First-principles data

r²SCAN+rVV10 run on monoclinic Cs(NH3)2Te (C2/c, no. 15) finished: states at Fermi level with spin-orbit coupling = 0.013 per eV per atom
r2SCAN run on Au5In (C2/m) finished: states at Fermi level with spin-orbit coupling = 0.31 per eV per atom
r2SCAN run on Sc5NpN6 (C2/m) finished: states at Fermi level with spin-orbit coupling = 0.18 per eV per atom
r2SCAN run on cubic Y12Rh6Sn (Im-3, no. 204) finished: states at Fermi level with spin-orbit coupling = 0.13 per eV per atom
r2SCAN run on V2AuC (R-3m) finished: states at Fermi level with spin-orbit coupling = 0.54 per eV per atom
r2SCAN run on monoclinic Ti6TaMo2 (C2/m, no. 12) finished: states at Fermi level with spin-orbit coupling = 1.15 per eV per atom
r2SCAN run on tetragonal Hf2PdGa (P4/mmm, no. 123) finished: states at Fermi level with spin-orbit coupling = 0.61 per eV per atom
r2SCAN run on orthorhombic Zr3PbO (Cmcm, no. 63) finished: states at Fermi level with spin-orbit coupling = 0.72 per eV per atom